formula & space group & case & functional & result \\
\hline
Pd$_4$BiSe & C2/m, no. 12 & - & DFT-r2SCAN & electronic density of states near the Fermi level (within about 0.4 eV) 0.478 states/eV per atom \\
TiTaIr$_2$Co$_4$ & P4mm, no. 99 & - & vdW-DF2 & electronic density of states near the Fermi level (within about 0.4 eV) 1.019 states/eV per atom \\
CaLa$_2$CoBi & P2/m, no. 10 & substitutional strontium on the lanthanum site (SrLa), substituted fraction x = 1/12 & r2SCAN+SOC & electronic density of states near the Fermi level (within about 0.4 eV) 0.549 states/eV per atom \\
ordered Hf$_{0.5}$Ti$_{0.5}$Mn$_2$ & F$\bar{4}$3m, no. 216 & substitutional molybdenum on the titanium site (MoTi), substituted fraction x = 1/4 & N12 & electronic density of states near the Fermi level (within about 0.4 eV) 1.344 states/eV per atom; spin polarization P close to the Fermi level 15.18 %; net spin magnetic moment per cell 9.92 μB; maximum local spin moment 0.786 μB \\